Calculated properties

| compound | space group | case | functional | remark | result |
|---|---|---|---|---|---|
| O vacancy decorated with 2 F atoms near the amorphous SiO₂/amorphous InGaZnO₄ interface | - | distance from interface 1 into the amorphous SiO₂: 0.3 Å | DFT-HSE06 | one site in one model; a nearby site is lower; a lower state of another sort isn't counted; its depth differs with its charge; not checked against measurements | binding energy (positive if bound) relative to 2 free F atoms (Fermi level at mid-gap of amorphous InGaZnO4) 6.84 eV; binding energy (positive if bound) relative to 2 free F atoms (Fermi level at the CBM of amorphous InGaZnO4) 9.47 eV |
| reaction Ti(N(CH3)2)* + H* → Ti* + HN(CH3)2* on Si/Ti-terminated Ti5Si3(0001) | - | - | harmonic transition-state theory on optB88-vdW//rev-vdW-DF2 | the same calculation in rev-vdW-DF2 missed its lab check on barriers; the program warned about an electronic state; the saddle is only one stage's, and another may be higher; DFT didn't follow the whole path | log10 of the forward rate constant in s⁻¹ (200 °C, per site at unit coverages) -8.2; log10 of the forward rate constant in s⁻¹ (300 °C, per site at unit coverages) -4.3; log10 of the forward rate constant in s⁻¹ (400 °C, per site at unit coverages) -1.7; log10 of the backward rate constant in s⁻¹ (300 °C, per site at unit coverages) 10.2 |
| homogeneous gas-phase protolytic reaction between Sn(CH₃O)₂Cl₂ and CH₃OH producing Sn(CH₃O)₃Cl and HCl | - | - | transition-state theory with Eckart tunneling on ωB97M-V//ωB97X-D3(BJ) | this method missed its lab check on rates | log10 of the reaction probability per collision (100 °C, high-pressure limit) -11.2; log10 of the reaction probability per collision (200 °C, high-pressure limit) -10.0; log10 of the reaction probability per collision (300 °C, high-pressure limit) -9.2; log10 of the reaction probability per collision (400 °C, high-pressure limit) -8.6 |
| CuAl₂ (θ phase) (211) twin boundary with W on Cu sites | - | solute swapped for a Cu atom 0.7 Å from the plane of the boundary, one per 0.74 nm² of boundary area | DFT-r2SCAN | not checked against measurements | segregation energy from a substitutional site in bulk CuAl2 (negative if bound) -0.40 eV |
| clean GaN(101̄0) surface | - | surface Ga atom (bonded to 3 N, and to N of the adsorbate; level with the adsorbate-free surface's top heavy atom; Ga-N 1.91 to 1.96 Å, Ga-adsorbate N 2.03 Å) beside the adsorbed product of the step NH3 → NH2* + H* (NH3 dissociates at a bond to H), surface concentration Γ = 1.01 nm⁻² | r²SCAN ΔSCF on r²SCAN+rVV10 geometries | its lab check passed, but had no case like this; the product may have lower forms | core-level Ga 2p3/2 binding-energy shift (relative to the substrate's own line) 0.79 eV; initial-state part of the Ga 2p3/2 shift (relative to the substrate's own line) 0.56 eV; final-state (screening) part of the Ga 2p3/2 shift (relative to the substrate's own line) 0.23 eV |
| PbZrO3 | Pbam | Ge on Pb's site, on the 4g site with 4 O neighbours at a mean 2.50 Å | r²SCAN with HSE06 band edges | - | zero phonon line (hole capture at charge -2) 3.30 eV; relaxation energy (hole capture at charge -2) 0.89 eV; mean phonon energy (hole capture at charge -2) 44 meV; lower bound on the Huang Rhys factor (hole capture at charge -2) 20.0; classical barrier to nonradiative capture (hole capture at charge -2) 1.64 eV; emission width at 300 K (hole capture at charge -2) 0.56 eV |
| the reaction Ir(C2H4)2(Cp)* → Ir(C2H4)2* + (Cp)* on Ir(111) precovered with 1.9 (Cp) per nm² | - | 1.61 nm² cell | harmonic transition-state theory on r²SCAN+rVV10//rev-vdW-DF2 | the same calculation in rev-vdW-DF2 missed its lab check on clean surfaces' barriers; the layer has a lower arrangement that the search missed; the path may rise further; only an estimate, as no saddle converged; may be too fast, as any rise to the separated fragments isn't counted | log10 of the forward rate constant in s⁻¹ (200 °C) 1.8; log10 of the forward rate constant in s⁻¹ (300 °C) 3.6; log10 of the forward rate constant in s⁻¹ (400 °C) 4.9 |
| monoclinic gallia | - | Li-In pair (Li(Ga)–In(Ga)), charge -1, spin 1/2, on the Ga site with 4 O at a mean 1.84 Å and the Ga site with 6 O at a mean 2.00 Å, about C1 symmetry, nucleus: Ga with 6 O at 1.92 to 2.07 Å, 1.98 Å from the atom with the most spin | r²SCAN on HSE06 geometries | - | net spin on the atom (in its Voronoi cell) -0.007 electrons |
| amorphous InGaZnO_x (In/Ga/Zn molar ratio 4/1/1) | - | Ga atom (bonded to 4 O; 3.18 Å from the defect) at interstitial H (charge -1; as a hydroxyl; nearest metals Zn at 2.4 Å, In at 2.7 Å, In at 3.1 Å, Ga at 3.1 Å and Ga at 3.2 Å) | DFT-r2SCAN | such values missed their lab check; a learned potential made the glass; it may ionize in a larger cell; metals trap two of the electrons, and in HSE06 such forms are almost never as stable as charge +1; includes a lasting rearrangement of the glass | quadrupole coupling C_Q of ⁷¹Ga 17.2 MHz; field-gradient asymmetry η 0.84 |
| homogeneous gas-phase protolytic reaction between Mo(CH₃O)Cl₄ and CH₃OH producing Mo(CH₃O)₂Cl₃ and HCl | - | - | transition-state theory with Eckart tunneling on PW6B95-D3(BJ)//ωB97X-D3(BJ) | the same calculation in ωB97M-V missed its lab check on rates; overstated, as the saddle lies below the reactants | log10 of the rate constant in cm³ molecule⁻¹ s⁻¹ (100 °C, high-pressure limit) -14.3; log10 of the rate constant in cm³ molecule⁻¹ s⁻¹ (200 °C, high-pressure limit) -14.5; log10 of the rate constant in cm³ molecule⁻¹ s⁻¹ (300 °C, high-pressure limit) -14.5; log10 of the rate constant in cm³ molecule⁻¹ s⁻¹ (400 °C, high-pressure limit) -14.5 |
| tungsten disilicide | - | [11̄1]-oriented step edge on the (110) face, C11b phase, 13.7 Å terraces on the (4 3 1̄) vicinal, unreconstructed step one layer high, edge termination lowest in energy in PBEsol at mid μ, least-coordinated Si is 5-fold coordinated, stoichiometric | DFT-PBEsol | such dipoles came out smaller than the few measured ones | step dipole moment per period (positive if it lowers the work function) -0.159 D |
| V_Si near the HfO₂/Si(001) interface | - | 3.0 Å into the Si from interface 2, the lower (001) face of Si against HfO2, at a site bonded to 4 Si, Fermi level at the VBM of Si, against Si | DFT-HSE06 | one site in one model; not converged with the cell's size; not checked against measurements | formation energy (charge +2) 3.43 eV |
| migration of the O atom deeper into Ru at its (0001) surface | - | weakest-bound of 9 O adatoms per supercell (15.7 atoms/nm²), from its preferred subsurface site in the top 2.15 Å to its preferred site 2.15 to 4.3 Å below the surface, others still adsorbed | RPBE on rescaled rev-vdW-DF2 geometries | not checked against measurements | overall barrier (without zero-point energy) 1.54 eV |
| elementary step MoCl₅* → MoCl₄* + Cl* on CO-covered Mo(110) with 5.3 preadsorbed CO per nm² | - | surface cell area 1.12 nm² | optB88-vdW//rev-vdW-DF2 | the same calculation in rev-vdW-DF2 missed its lab check on clean surfaces' barriers; an adsorbed state may be short-lived; it may split as it lands | activation barrier from the adsorbed reactant 0.19 eV |
| the gas-phase dissociative electron attachment e⁻ + FeF2(CO)2 → FeF(CO)2 + F⁻ | - | - | CCSD(T)//ωB97X-D3(BJ) | not checked against measurements; a ground state's spin is unsure; spin-contaminated | thermochemical threshold energy at 0 K 1.45 eV |
| gaseous HfCl4(PMe3) | - | name: tetrachloro(trimethylphosphine)hafnium | binary-encounter-Bethe (BEB) theory on G0W0 levels//ωB97X-D3(BJ) | not checked against measurements | peak total electron-impact ionization cross section 31.1 Å²; electron energy at the peak of the ionization cross section 68 eV |